With r2SCAN meta-GGA, we obtain for ScGeSbTe4 in Cm, No. 8 a formation energy per atom of -0.46 eV per atom.
With GGA-PBEsol, we obtain for In2Se5 in I4/m, No. 87 a CBM effective mass of 0.18 m_0.
With HSE06 hybrid DFT, we obtain for Hf2Pt2AlSb in I-42d, No. 122 a computed E_g^dir of 1.362 eV and a hole eff. mass (directional harmonic avg.) of 0.510 m_0.
Calculations on a sheet of ZrTiSe4 with GW (G0W0 from r2SCAN) yield a computed bandgap of 0.95 eV.
With HSE06 hybrid DFT, we obtain for a substitutional Cd impurity at the Au site in Zr2PdAu in P4/mmm, No. 123 (on 1 of 8 sublattice sites) an energy of substitution of 0.95 eV.
With r2SCAN+rVV10, we obtain for NiWP2 in P6_3/mmc, No. 194 an average DOS within approximately ±0.2 eV of the Fermi level of 0.249 states/eV per atom.
With HSE06 hybrid DFT, we obtain for the (110) surface of Ca2AuGa in Fm-3m (10.2 Å film) an E_vac − E_F of 3.17 eV.
With HSE03, we obtain for the (100) ordered Mg0.6Zn0.4 surface in Immm, No. 71 (t_film = 6.6 Å) (remark: doubtful: it includes the strain energy of another functional's geometry) a surface energy of 0.79 J/m2.
Calculations on a neutral C interstitial in ScZr3Sn2 in P-4m2 (24-atom cell) with r2SCAN meta-GGA yield an average DOS within approximately ±0.4 eV of the Fermi level of 0.683 states/eV per atom.
Calculations on Bi5AsSb2Se4Te8 in Pm, No. 6 with MGGAC yield a computed bandgap of 0.74 eV.
With MACE-MPA-0 (machine-learned potential), we obtain for HfTi2Fe3IrRh2Ga3 in Cm, No. 8 a speed of sound (shear waves, polycrystal) of 2.827 km/s and a Debye temperature from elastic constants of 391.2 K.
With r2SCAN+SOC, we obtain for a substitutional Cd impurity at the Ga site in HfZn3Ga3 in R-3m, No. 166 (on 1 of 12 sublattice sites) (remark: doubtful: it includes the strain energy of another functional's geometry) an energy of substitution of 0.81 eV.
Calculations on a substitutional Ga impurity at the Sn site (next to 1 Ge and 3 Si) in SnGeSi4 in P3m1, No. 156 (on 1 of 6 sublattice sites) with r2SCAN meta-GGA (remark: doubtful) yield an energy of substitution of -0.37 eV.
With GGA-PBEsol, we obtain for the (100) Ba2IrO4 surface in I4/mmm, No. 139 (t_film = 6.0 Å) a surface energy of 0.95 J/m2.
With r2SCAN meta-GGA, we obtain for the (10-10) surface of Y3PtGa3Sn2 in P-62m (6.3 Å film) a surface energy of 0.84 J/m2.
With r2SCAN+D3(BJ), we obtain for GaCl (gallium(I) chloride) in C2/m, No. 12 a hole eff. mass (directional harmonic avg.) of 0.161 m_0.